Computed values

With DFT-r2SCAN, we obtain for the dilute Ta_Ti defect in Ti₈CN₇ (Fm-3m) an enthalpy of dissolution per solute atom at saturation of 0.61 eV and a volume difference relative to the pure host of 2.7 Å³ per solute atom.

Calculations on a dilute Te solute in Pd16S7 (I-43m) with DFT-r2SCAN (remark: it replaces S) yield an enthalpy of dissolution per solute atom at saturation of 0.49 eV and a volume difference relative to the pure host of 11.9 Å³ per solute atom.

Calculations on a dilute Ti solute in Nb₃Si (I-4) with DFT-r2SCAN (remark: it replaces Nb) yield an enthalpy of dissolution per solute atom at saturation of 0.28 eV and a volume difference relative to the pure host of -1.1 Å³ per solute atom.

Calculations on a dilute Ta solute in Fe₆Ge₅ (C2/m) with DFT-r2SCAN (remark: it replaces Fe) yield an enthalpy of dissolution per solute atom at saturation of 0.33 eV and a volume difference relative to the pure host of 9.8 Å³ per solute atom.

With DFT-r2SCAN, we obtain for a dilute Sb solute in Zr3Te (I-4) (remark: it replaces Te) an enthalpy of dissolution per solute atom at saturation of -0.03 eV and a volume difference relative to the pure host of 0.8 Å³ per solute atom.

Calculations on a dilute P solute in FeAl₃Si₂ (Pbcn) with DFT-r2SCAN (remark: it replaces Si) yield an enthalpy of dissolution per solute atom at saturation of 1.14 eV and a volume difference relative to the pure host of -1.2 Å³ per solute atom.

With DFT-r2SCAN, we obtain for a dilute Al solute in TaPd (P4/nmm) (remark: it replaces Ta) an enthalpy of dissolution per solute atom at saturation of 0.32 eV and a volume difference relative to the pure host of -3.6 Å³ per solute atom.

With DFT-r2SCAN, we obtain for a dilute Ga solute in β-ZrSi (Cmcm) (remark: it replaces Si) an enthalpy of dissolution per solute atom at saturation of -0.15 eV and a volume difference relative to the pure host of 2.8 Å³ per solute atom.